Calculated properties

Calculations on a neutral bromine vacancy defect (site 2 of 2) in Cs4HClBr2 (space group #10) (32-atom cell) with r2SCAN yield a computed max. energy gap near EF of 2.477 eV and a computed E_gap (HOMO-LUMO) of 0.767 eV.
With HISS, we obtain for neutral tin on the manganese site (site 1 of 2) in SnMn2MgO6 (space group #146) (40-atom cell) (remark: doubtful) a computed max. energy gap near EF of 1.677 eV.
In the lab, HgSe (F-43m) shows a band gap of 0.0 eV (zero-gap material). With HLE16, we obtain for cinnabar-type HgSe (space group P3221) a computed max. energy gap near EF of 0.893 eV and a computed E_gap (HOMO-LUMO) of 0.893 eV.
With DD-PBE0, we obtain for an aluminum dopant on an indium site in Ga4InBAs6 (space group #115) (1 in 4) a computed max. energy gap near EF of 0.763 eV and a computed E_gap (HOMO-LUMO) of 0.763 eV.
Calculations on a tin dopant on an aluminum site (site 2 of 3) in Al3In2P3As2 (space group #44) (1 in 15) with PBEsol yield a computed max. energy gap near EF of 1.122 eV and a computed E_gap (HOMO-LUMO) of 0.000 eV.
With HSE06, we obtain for a mercury dopant on a gold site in AuKC2 (space group #123) (1 in 8) a computed max. energy gap near EF of 2.497 eV and a computed E_gap (HOMO-LUMO) of 0.000 eV.
With DD-RSH-CAM, we obtain for As substituting for Se in MgCdSe2 (space group P-4m2) (1 in 16) (remark: doubtful) a computed max. energy gap near EF of 1.469 eV.
With HSE06+D3(BJ), we obtain for a neutral Bi vacancy in Bi2Sb2SeTe5 (space group C2/m) (30-atom cell) a computed max. energy gap near EF of 0.311 eV and a computed E_gap (HOMO-LUMO) of 0.000 eV.
Calculations on Rb substituting for Cs in CsAuH3 (space group I4/mmm) (1 in 6) with PBEsol yield a computed max. energy gap near EF of 2.273 eV and a computed E_gap (HOMO-LUMO) of 2.273 eV.
With r2SCAN, we obtain for a cobalt dopant on a copper site in Cu2BaO2 (space group #141) (1 in 12) a computed max. energy gap near EF of 1.015 eV and a computed E_gap (HOMO-LUMO) of 1.015 eV.
When Ga2Se3 (Cc) is measured, the band gap is 1.98 eV (β, 300 K, indirect, optical absorption). Calculations on monoclinic gallium(III) selenide with r²SCAN+D3(BJ)-ATM yield a computed max. energy gap near EF of 1.656 eV and a computed E_gap (HOMO-LUMO) of 1.656 eV.
Calculations on Zn2HgTe3 (space group #9) with PBEsol yield a computed max. energy gap near EF of 0.481 eV and a computed E_gap (HOMO-LUMO) of 0.481 eV.